Simulation summary

| Compound | Space group | Case | Functional | Result |
|---|---|---|---|---|
| Ag9In4 | P-43m | - | DFT-HSE06 | DOS near E_F (about ±0.4 eV) 0.190 states/eV per atom |
| hafnium zinc carbide (Hf2ZnC) | No. 11 | - | BEEF-vdW | DOS near E_F (about ±0.4 eV) 0.425 states/eV per atom |
| titanium oxide (Ti6O7) | No. 12 | Se dopant on an O site (site 3 of 4), 1/14 substitution | DFT-PBEsol | DOS near E_F (about ±0.4 eV) 0.403 states/eV per atom |
| Cu-Ga compound Cu11Ga3 | No. 6 | - | DFT-r2SCAN | DOS near E_F (about ±0.4 eV) 0.286 states/eV per atom |
| Zr-Ni-Ga compound Zr4NiGa | No. 97 | - | DFT-HSE06 | DOS near E_F (about ±0.4 eV) 0.838 states/eV per atom |
| scandium thallium boride (Sc3TlB) | No. 166 | Se dopant on a B site, 1/7 substitution | SOGGA | DOS near E_F (about ±0.4 eV) 0.812 states/eV per atom |
| niobium sulfide (Nb3S4) | No. 176 | Ru dopant on a Nb site, 1/12 substitution | DFT-PBEsol | DOS near E_F (about ±0.4 eV) 0.400 states/eV per atom |
| Zr-Ni-Cu compound Zr4NiCu | No. 124 | neutral Cu vacancy, 24-atom simulation cell | DFT (LDA) | DOS near E_F (about ±0.4 eV) 1.221 states/eV per atom |
| Mn-Ni-Zn compound MnNi2Zn | No. 225 | - | DFT-r2SCAN | DOS near E_F (about ±0.4 eV) 0.347 states/eV per atom; spin polarization around the Fermi energy -9.89 %; largest local spin magnetic moment μ_spin 3.734 Bohr magnetons |
| zirconium molybdenum nitride (Zr3Mo3N4) | No. 155 | Ta dopant on a Zr site, 1/12 substitution | DFT-PBEsol | DOS near E_F (about ±0.4 eV) 0.522 states/eV per atom |
| Sr2PbGe2 | Cmmm | - | DFT-PBEsol | DOS near E_F (about ±0.4 eV) 0.411 states/eV per atom |
| La3IrPd2Sn3 | P-62m | - | AM05 | DOS near E_F (about ±0.4 eV) 0.492 states/eV per atom |
| La-Ni-In compound La3NiIn5 | No. 157 | Sn dopant on an In site (9-fold site), 1/15 substitution | HSEsol | DOS near E_F (about ±0.4 eV) 0.381 states/eV per atom |
| yttrium scandium selenide (YScSe2) | No. 123 | Cl dopant on a Se site (next to 2 Sc and 4 Y), 1/16 substitution | DFT-HSE06 | DOS near E_F (about ±0.4 eV) 0.501 states/eV per atom |
| Sr-Zn compound SrZn11 | No. 141 | Hg dopant on a Zn site (site 1 of 3), 1/22 substitution | r2SCAN+SOC | DOS near E_F (about ±0.4 eV) 0.185 states/eV per atom |
| EuAuZn2Ge | Fmm2 | - | DFT-r2SCAN | DOS near E_F (about ±0.4 eV) 1.363 states/eV per atom; spin polarization around the Fermi energy 78.46 %; Hill shear modulus 36.20 GPa; aggregate Young's modulus Y (VRH) 94.29 GPa; largest local spin magnetic moment μ_spin 6.824 Bohr magnetons; ν_VRH 0.302 |
| Sr2AuAl7 | P4mm | - | OFR2 | DOS near E_F (about ±0.4 eV) 0.302 states/eV per atom |
| Ti-Ir-Au compound TiIrAu | No. 12 | Ni dopant on an Ir site, 1/12 substitution | DFT-r2SCAN | DOS near E_F (about ±0.4 eV) 0.555 states/eV per atom |
| palladium silicide (Pd2Si) | No. 157 | W dopant on a Pd site (4-fold site), 1/18 substitution | DFT-HSE06 | DOS near E_F (about ±0.4 eV) 0.263 states/eV per atom |
| Nb-Co-Ag compound NbCo4Ag | No. 216 | - | DFT (LDA) | DOS near E_F (about ±0.4 eV) 1.405 states/eV per atom; spin polarization around the Fermi energy -45.19 %; largest local spin magnetic moment μ_spin 0.822 Bohr magnetons |
| niobium selenide (Nb5Se4) | No. 87 | Ni dopant on a Nb site (7-fold site), 1/15 substitution | GFN1-xTB (tight binding) | DOS near E_F (about ±0.4 eV) 1.606 states/eV per atom |
| iron indium carbide (Fe7InC2) | No. 225 | - | DFT-PBEsol | DOS near E_F (about ±0.4 eV) 1.067 states/eV per atom; spin polarization around the Fermi energy -46.64 %; Hill shear modulus 67.93 GPa; aggregate Young's modulus Y (VRH) 186.5 GPa; elastic tensor component C11 412.1 GPa; elastic tensor component C12 161.2 GPa |
| Pd-Au compound PdAu | No. 166 | Hg dopant on an Au site, 1/16 substitution | DFT (LDA) | DOS near E_F (about ±0.4 eV) 0.683 states/eV per atom |
| W-Ni-Sn compound WNi9Sn2 | No. 123 | Zn dopant on a Sn site, 1/8 substitution | BEEF-vdW | DOS near E_F (about ±0.4 eV) 0.737 states/eV per atom |
| Zr-Mn-Au compound Zr3Mn2Au | No. 123 | neutral Zr vacancy (14-fold site), 24-atom simulation cell | DFT-r2SCAN | DOS near E_F (about ±0.4 eV) 0.937 states/eV per atom; spin polarization around the Fermi energy -27.49 %; total magnetic moment per cell 17.59 Bohr magnetons; largest local spin magnetic moment μ_spin 3.270 Bohr magnetons |
| ZrPt3Se5Te3 | P3m1 | - | rVV10 | DOS near E_F (about ±0.4 eV) 0.388 states/eV per atom |
| Mg-La-Pd compound MgLa2Pd2 | No. 127 | - | r2SCAN+SOC | DOS near E_F (about ±0.4 eV) 0.666 states/eV per atom |
| Si8CGe7 | No. 6 | Ga dopant on a Si site (site 3 of 8), 1/16 substitution | HISS | DOS near E_F (about ±0.4 eV) 0.105 states/eV per atom |
| Sc5SbTe4 | No. 87 | S dopant on a Te site, 1/12 substitution | DFT-r2SCAN | DOS near E_F (about ±0.4 eV) 0.618 states/eV per atom |
| Ir-Al compound IrAl3 | No. 194 | In dopant on an Ir site, 25% In doping | DFT-r2SCAN | DOS near E_F (about ±0.4 eV) 0.199 states/eV per atom |
| HfTa4CN3 | No. 8 | - | SG4 | DOS near E_F (about ±0.4 eV) 0.369 states/eV per atom; mixing enthalpy with respect to I4/m HfTa4N4 and I4/m HfTa4C4 -4.019 meV per atom |
| platinum germanide (Pt7Ge) | No. 225 | neutral Ge vacancy, 32-atom simulation cell | DFT-PBEsol | DOS near E_F (about ±0.4 eV) 1.013 states/eV per atom |